DFT results

a 4-atom Ir cluster on α-cristobalite SiO2(101) with 4.9 F per nm² (lowest form found, unreacted with the surface) was studied in HSE06+D3(BJ)//r²SCAN+rVV10 (remark: the same calculation in r2SCAN+rVV10 missed its lab check; rests on an intact structure that is metastable against reacting with the surface), where its binding energy per atom relative to free atoms (positive = bound) equals 3.12 eV and its binding energy relative to separate adsorbed clusters of 2 and 2 atoms (positive if bound) equals 3.97 eV. Hf0.5Zr0.5O2:(Lu,Ta) in the polar Pca2₁ phase, on 3.12% and 3.12% of cation sites respectively (stress-free, one quasi-random Hf15Zr15LuTaO64 cell, single domain, axis 1 the long one and 3 along the polarization as counted from fluorite) was studied in DFT-PBEsol (remark: not checked against measurements), where its d33 equals -2.2 pm/V, its d31 equals -2.8 pm/V, its d32 equals -2.3 pm/V, its d15 equals -2.9 pm/V, its d24 equals 8.5 pm/V and its d33,f of a substrate-clamped film along the c axis equals -3.86 pm/V. Within B2GP-PLYP-D3(BJ)//ωB97X-D3(BJ), the gas-phase dissociative electron attachment e⁻ + SnMe3(GeH3) → SnMe2(GeH3)⁻ + CH3 (remark: not checked against measurements) is found to have a thermodynamic threshold (T = 0 K) of 0.85 eV. The reaction HfCp(NMe2)3 → Hf(C5H5)(NMe2)2* + NMe2* (HfCp(NMe2)3 = (cyclopentadienyl)tris(dimethylamido)hafnium) at a full inhibitor layer of butylphosphonic acid (bound by BuPO3H2 → PC4H10O3* + ½ H2; 5.7 per nm²), less one molecule per cell, on clean Ru(0001) (1.57 nm² cell, gas at 10 Pa) was studied in transition-state theory on optB88-vdW//r²SCAN+rVV10 (remark: not checked against measurements; a surface atom is drawn up, over an unknown barrier; from a constrained structure, not a true saddle; its electronic state is in doubt; the final products' energy is unknown; the reference layer relaxed to a lower form; with estimated vibrations), where its common logarithm of the net per-site reaction rate in s⁻¹ at 150 °C, competition from other reactions ignored equals -85.3, its common logarithm of the net per-site reaction rate in s⁻¹ at 250 °C, competition from other reactions ignored equals -70.3 and its common logarithm of the net per-site reaction rate in s⁻¹ at 350 °C, competition from other reactions ignored equals -60.1. Within CCSD(T) with measured sublimation enthalpies, the reaction MoO2F2(g) + H2O(g) → Mo(s) + 3/2 O2(g) + 2 HF(g) is found to have a reaction enthalpy at 298 K of 6.76 eV. An O atom (bonded to 1 In and 2 Ga; 2.30 Å from the defect) at an O vacancy holding two H (charge +2; as one H on metal and a hydroxyl; the missing O was bonded to 3 Ga; nearest metals Ga at 2.0 Å, Ga at 2.2 Å, Ga at 2.6 Å, Ga at 3.2 Å and Ga at 3.4 Å) in amorphous indium gallium oxide with an atomic In:Ga ratio of 1:5 was studied in HSE06 on r²SCAN geometries (remark: such values missed their lab check; a learned potential made the glass), where its nuclear quadrupole coupling constant C_Q of ¹⁷O equals 6.28 MHz. A vacant Zr site in m-ZrO2 (net spin 1 μB at charge -3 and 0 μB at charge -4) was studied in DD-r²SCAN (remark: one charge is never the lowest (negative U)), where its (3-/4-) charge transition level above the VBM equals 2.21 eV and its (3-/4-) charge transition level below the CBM equals 3.80 eV. A Hf atom (bonded to 4 Br, and to N of the surface) of intact adsorbed HfBr4 on β-Si3N4(0001) termination carrying 6.0 NH2 + 6.0 NH per nm² (coverage 0.67 per nm²) was studied in r²SCAN ΔSCF on r²SCAN+rVV10 geometries (remark: not checked against measurements; less sure, as electrons probably drifted into a level that the hole pulls down; less sure for a transition metal in a compound), where its XPS chemical shift of Hf 4f7/2 vs. Hf bonded to 4 Br in HfBr4(g) equals -2.56 eV and its final-state contribution to the Hf 4f7/2 core-level shift relative to Hf bonded to 4 Br in gas-phase HfBr4 equals -1.05 eV.